DFT results

r²SCAN+D3(BJ) predicts that Pd(Sn) in Ruddlesden-Popper barium orthostannate in I4/mmm (on 1 of 5 sublattice sites) has an energy of substitution of 4.3 eV.

DFT (r2SCAN) predicts that V substituting for Nb (next to 12 Cr, 3 Nb and 1 W) in Nb3WCr8 in P3m1 (1 in 9) has an energy of substitution of 0.3 eV.

DFT (r2SCAN) predicts that Nb(Se) in β-indium monoselenide (on 1 of 16 sublattice sites) (remark: doubtful: it includes the strain energy of another functional's geometry) has an energy of substitution of 4.8 eV.

DFT (LDA) predicts that In(Al) in MoCuAl4 in I4/mmm (on 1 of 16 sublattice sites) (remark: doubtful: it includes the strain energy of another functional's geometry) has an energy of substitution of 0.5 eV.

hybrid DFT (HSE06) predicts that Cl(P) in Y6SbP2Se3 in P-1 (on 1 of 6 sublattice sites) has an energy of substitution of 1.4 eV.

hybrid DFT (HSE06) predicts that C(N) (5-fold site) in Li4Sr3Ge2N6 in C2/m (on 1 of 18 sublattice sites) has an energy of substitution of 3.0 eV.

SevenNet-0 (machine-learned potential) gives Zn(Hg) (site 1 of 2) in MgCd3Hg2Te6 in P1 (on 1 of 4 sublattice sites) an energy of substitution of -0.6 eV.

MS-PBEl predicts that Li(Sn) in 4H-tin disulfide (on 1 of 8 sublattice sites) (remark: doubtful: it includes the strain energy of another functional's geometry) has an energy of substitution of 2.8 eV.